Calculated properties

rev-vdW-DF2//r²SCAN+rVV10 predicts that the etch step (*O)SiF3 + HF(g) → *OH + SiF4(g) (HF breaking the last Si-O back bond, with a neighbouring group of the surface as the proton's relay; once the site has reacted with 2 HF) on amorphous SiO2 with 1.4 free OH per nm² (at the Si that starts bonded to F at 1.56, F at 1.57, F at 1.58 and O at 1.59 Å, whose 1.59 Å bond breaks, 1.45 nm² cell) (remark: not checked against measurements; one patch of a glass that a learned potential made; one site of one small amorphous model; the surface is metastable, as it has a lower form) has an energy of adsorption before reaction (negative = favourable) of -0.42 eV, a ΣE(isolated products) − ΣE(isolated reactants) of 0.04 eV, an energy of reaction from infinitely separated reactants to surface-bound products prior to desorption of -0.41 eV and a desorption energy of the gas-phase product of 0.44 eV. GGA-PBEsol gives N at the coincidence interface of Cu(111) with O-terminated α-quartz SiO2(0001) (one solute atom per 0.66 nm², matched at 4:1 surface cells, rotated by 0°, SiO2 strained by 2.8% and 2.8%) (remark: not checked against measurements; an idealized interface, with no sites tried inside the SiO2) a solute trapping energy at the most stable trap site relative to an interstitial site in bulk Cu, negative if trapped of -0.70 eV. HSE06 + a hydrogenic model with r²SCAN's band mass predicts that Ga-site Zn (Zn_Ga) in ordered Ga₀.₅Al₀.₅Sb (space group P4̄m2) (alloy with ordered site occupancies) (remark: spin-orbit coupling matters here, and is left out; not checked against measurements) has a (-1/0) level relative to the valence band maximum of 0.02 eV and a (-1/0) level's depth below the conduction band minimum of 1.07 eV. r²SCAN+rVV10 gives one triplet O2 molecule in HfO₂ glass (most favorable site in one cell, center to nearest glass atom 1.98 Å before insertion, shortest contact after insertion 2.16 Å for O–O, no thermal motion) (remark: a learned potential made the glass; the search can miss sites where the gas takes an electron or reacts; the gas is partly an ion, which semilocal DFT favours; some of the gas's spin passes to the glass) a QTAIM charge of the molecule of -0.37 e, a fraction of the free-molecule spin retained on the molecule of 0.76, a molecular bond length d of 1.261 angstrom, a maximum atomic displacement of the glass of 0.28 angstrom and a strain energy E_strain of the host glass of 0.57 eV. r²SCAN gives an O atom (bonded to 1 Ga and 2 Zn; 3.08 Å from the defect) at interstitial H (charge +1; as a hydroxyl; nearest metals Zn at 2.4 Å, Zn at 2.5 Å, Zn at 2.5 Å, Zn at 2.7 Å and In at 3.2 Å) in a-InGaZnO (In:Ga:Zn = 1:1:4) (remark: not checked against measurements; a learned potential made the glass; without the cell's charged background, about 0.2 eV higher per unit of positive charge; with the core hole its sign may differ) a ΔEB(O 1s, initial state) with respect to the pristine-film O average of 0.32 eV and an O 1s BE shift (initial state only, same atom, defective minus pristine) of 0.24 eV. r²SCAN on HSE06 geometries gives Cl on C's site next to Si on C's site in 4H-SiC (space group P63mc) (4H polytype, charge +2, spin 1/2, on the hexagonal site of C and the quasi-cubic site of C, about Cs symmetry, nucleus: Si with 3 C at 1.84 Å, 1 Cl at 2.54 Å and 3 Si at 2.62 to 2.64 Å, with the most spin) (remark: the isotropic part lacks core polarization) an isotropic hyperfine constant a(²⁹Si) of -166 MHz and a ²⁹Si anisotropic hyperfine parameter b (with A∥ = a + 2b) of -47.2 MHz. r²SCAN predicts that an O atom (bonded to 1 Ga and 3 Zn; 2.76 Å from the defect) at an O vacancy (charge 0; the missing O was bonded to 1 In, 1 Ga and 1 Zn; nearest metals Ga at 1.4 Å, Zn at 1.6 Å, In at 2.1 Å, Zn at 3.3 Å and Zn at 3.4 Å) in a-InGaZnO (In:Ga:Zn = 5:1:3) (remark: not checked against measurements; a learned potential made the glass; with the core hole its sign may differ) has a ΔEB(O 1s, initial state) with respect to the pristine-film O average of 0.30 eV and an O 1s BE shift (initial state only, same atom, defective minus pristine) of -0.04 eV. PBEsol ΔSCF on r²SCAN+rVV10 geometries predicts that a surface O atom (bonded to H and 3 Mg, and to C of the adsorbate; donating an H bond to O; 0.3 Å above the adsorbate-free surface's top heavy atom) beside intact adsorbed CF2 on hydroxylated MgO(111) (13.1 bridging OH/nm²) (at a coverage of 1.09/nm²) (remark: its lab check passed, but had no case like this; at best metastable, as a reacted form is lower) has an EB(O 1s) (adsorbate-free surface E_vac = 0, calibrated to one experimental line) of 536.03 eV and an O 1s BE shift from the substrate signal of 3.66 eV. HSE06 gives F on O's site next to Zr on Y's site in cubic Y2O3 (space group Ia-3) (charge +1, spin 1/2, on the Y site with 6 O at a mean 2.28 Å, about C1 symmetry, nucleus: Zr with 5 O at 2.06 to 2.25 Å, part of the defect and with the most spin) (remark: hardly checked against measurements for such a metal; much of the isotropic part may be the PAW potential's error; the isotropic part is numerically unsure by about 3 MHz; the orbital term is left out, and may be large; the isotropic part lacks core polarization) an isotropic component of the ⁹¹Zr hyperfine tensor of -199 MHz. TASK predicts that oxygen vacancy (V_O) close to the interface between amorphous ZrO₂ and amorphous SiO₂ (z = 0.3 Å into amorphous ZrO₂, with z = 0 at interface 1) (remark: one site in one model; the glass itself may hold the carrier; the same calculation in HSE06 missed its lab check) has a (0/-1) charge transition level above the VBM of amorphous ZrO₂ of 4.18 eV and a (-1/-2) charge transition level above the VBM of amorphous ZrO₂ of 4.34 eV. r²SCAN gives a free-standing 0.39 nm thick (101) film of Ta2Si (space group I4/mcm) (6 atomic layers, both faces Ta-terminated and cut 0.34 Å above the next Si layer, 300 K, current along [010]) (remark: not checked against measurements) a width-normalised ballistic conductance for a chemical potential shift of -0.2 eV of 4.45 G₀/nm, a width-normalised ballistic conductance for a chemical potential shift of -0.1 eV of 3.73 G₀/nm, a width-normalised ballistic conductance for a chemical potential shift of +0.1 eV of 3.10 G₀/nm and a width-normalised ballistic conductance for a chemical potential shift of +0.2 eV of 2.54 G₀/nm. r²SCAN+rVV10//rev-vdW-DF2 predicts that the CHCHCHCHCCHCH adsorbate on Rh(100) (remark: the same calculation in rev-vdW-DF2 missed its lab check) has a formation energy with CH₄(g) and H₂(g) as reference states of 5.89 eV. r²SCAN on HSE06 geometries predicts that Ag on Si's site in zinc-blende SiGe (space group F-43m) (an ordered alloy, charge -1, spin 1, about C3v symmetry, nucleus: Si with 4 Ge at 2.37 to 2.41 Å, 3.9 Å from the atom with the most spin, mean of 3 alike) (remark: the ground state is unsure; the isotropic part lacks core polarization) has an isotropic hyperfine constant a(²⁹Si) of -6.60 MHz and a ²⁹Si anisotropic hyperfine parameter b (with A∥ = a + 2b) of -1.14 MHz. r²SCAN predicts that an In atom (bonded to 5 O; 3.43 Å from the defect) at an O vacancy holding one H (charge -1; as H on metal; the missing O was bonded to 2 In and 1 Zn; nearest metals In at 1.4 Å, In at 2.0 Å, Zn at 3.1 Å, Zn at 3.2 Å and In at 3.7 Å) in a-InZnO (In:Zn = 2:1) (remark: such values missed their lab check, which had only other elements; a learned potential made the glass; metals trap two of the electrons, and in HSE06 such forms are almost never as stable as charge +1; includes a lasting rearrangement of the glass; the sign means little, as η is near 1) has a ¹¹⁵In quadrupole coupling C_Q (eQV_zz/h) of -208 MHz and a quadrupolar asymmetry parameter ηQ of 0.94. r²SCAN molecular dynamics predicts that the recoil ejection of O from the surface of initially bare TiN(100), then modified (added O: 8.4 per nm²) (kick along the outward normal to the O atom, which has 2 O-Ti bonds to the surface and is outermost, 0.71 nm² cell at 0 K, one trajectory after a recoil of 11.04 eV) has a force on O at 4.76 fs (positive back toward the surface) of 4.37 eV/Å, a force on O at 10.06 fs (positive back toward the surface) of 5.46 eV/Å, a force on O at 15.3 fs (positive back toward the surface) of 2.85 eV/Å, a force on O at 22.61 fs (positive back toward the surface) of 2.29 eV/Å, a force on O at 31.05 fs (positive back toward the surface) of 1.60 eV/Å and a force on O at 40.64 fs (positive back toward the surface) of 0.96 eV/Å. HSE06 gives Na at a substitutional site (Na_C) in carbon (space group Fd3̄m) (charge -2, spin 1/2, about C3v symmetry, nucleus: C with 3 C at 1.46 Å and 1 Na at 1.91 Å, 3.15 Å from the atom with the most spin, mean of 3 alike) a carbon-13 contact hyperfine coupling of 5.84 MHz, a dipolar ¹³C hyperfine coupling constant T (A∥ = a_iso + 2T) of 4.71 MHz, a site spin magnetisation (Voronoi-cell integration) of 0.035 electrons, a s contribution to the site's PAW-sphere spin magnetisation of 0.002 electrons and a spin-up minus spin-down p occupation in the atom's PAW sphere of 0.023 electrons.